HSE06 predicts that O at an interstitial site in amorphous Ga-Zn oxide (Ga:Zn = 5:1 at. ratio) (at a site where it rests at charge 0 as a peroxide ion, with O bonded to Ga at 2.00 Å, Zn at 2.32 Å, and O bonded to Ga at 1.89 Å, Ga at 1.93 Å, Fermi level at the conduction band minimum, against ½O2) (remark: a learned potential made the glass; not checked against measurements, and a related check on crystals missed; a single hole may be bound too weakly; one site in one model) has a formation energy in charge state -1 of -0.03 eV. r2SCAN predicts that interstitial O near the SiO₂/Si₀.₇₅Ge₀.₂₅(110) interface, with Si₀.₇₅Ge₀.₂₅ strained to match Si (0.3 Å into the Si0.75Ge0.25 from interface 1, bonded to 2 Si at charge 0, Fermi level at the VBM of Si0.75Ge0.25, against O2 molecules) (remark: one site in one model; not checked against measurements) has a defect formation energy in charge state 0 of -4.08 eV. RPBE//rev-vdW-DF2 predicts that CH2OH adsorbed on Si-terminated tetragonal WSi2(112) (remark: the same calculation in rev-vdW-DF2 missed its lab check) has a formation energy relative to CH₄(g), H₂O(g) and H₂(g) of 1.09 eV. rev-vdW-DF2 predicts that the Mo adatom on Si-terminated tetragonal MoSi₂(112) at an initial O coverage of 14.5 nm⁻² (1.24 nm² cell) (remark: this method missed its lab check on clean surfaces; the surface itself rearranges; the layer rearranges into a higher form than its reference, and a lower one may exist; the layer has a lower arrangement that the search missed; may include a further rebuilding of the surface) has a formation energy with respect to Mo(s) of 0.60 eV and a change in adsorbate binding energy from the clean surface (positive = weakened, negative = strengthened) of -0.10 eV. optB88-vdW//rev-vdW-DF2 gives Mo((CH3)3CNH)(NH2) adsorbed on Mo/N-terminated β-Mo2N(001) (remark: the same calculation in rev-vdW-DF2 missed its lab check; the program warned about an electronic state) an E_form using solid Mo and CH₄, NH₃ and H₂ gases as references of 0.67 eV. optB88-vdW//rev-vdW-DF2 gives MeCp adsorbed on Ir(111) precovered with 5.6 CO per nm² (1.61 nm² cell) (remark: the same calculation in rev-vdW-DF2 missed its lab check on clean surfaces) a formation energy ΔEf with respect to gaseous CH₄ and H₂ of 4.51 eV. r2SCAN+rVV10//rev-vdW-DF2 gives CCCCC adsorbed on the (111) facet of NiSi₂ with Si as the terminating layer (remark: the same calculation in rev-vdW-DF2 missed its lab check) a formation energy ΔEf with respect to gaseous CH₄ and H₂ of 11.77 eV. rev-vdW-DF2 predicts that AlHF adsorbed on the Al/Ni-terminated NiAl(110) surface (remark: this method missed its lab check) has a formation energy from bulk Al and gaseous HF of -2.24 eV. rev-vdW-DF2 predicts that SiClOC(CH3)(CHC(CH3)(O)) adsorbed on Ni/Si-terminated NiSi(111) (remark: this method missed its lab check) has a formation energy with gas-phase CH₄, H₂O, SiH₄, HCl and H₂ molecules as reference of 1.71 eV. HSE06 gives V_OH defect (one H inside an O vacancy) in a-In-Ga-Zn-O with In:Ga:Zn = 2:3:1 (mean over 3 sites with 1 In + 2 Ga + 1 Zn around the site, Fermi level at the conduction band minimum, against ½O2 and ½H2) (remark: a learned potential made the glass; not checked against measurements; some of its traps are shallow in r2SCAN, and may ionise in a larger cell) a formation energy in charge state -1 of 4.94 eV. rev-vdW-DF2 gives tmm adsorbed on Ru(10-15) (tmm: trimethylenemethane) (remark: this method missed its lab check) a formation energy ΔEf with respect to gaseous CH₄ and H₂ of 1.90 eV. HSE06 gives C on Si's site near the interface of nitrided SiO2 on 4H-SiC(11-20) (0.9 Å into the 4H-SiC from interface 2, at a site bonded to 1 C + 2 N + 1 O, Fermi level at the VBM of 4H-SiC, against graphite and Si) (remark: one site in one model; not checked against measurements) a defect formation energy in charge state +1 of 5.26 eV, a defect formation energy in charge state 0 of 5.26 eV, a defect formation energy in charge state -1 of 8.88 eV and a defect formation energy in charge state -2 of 12.71 eV.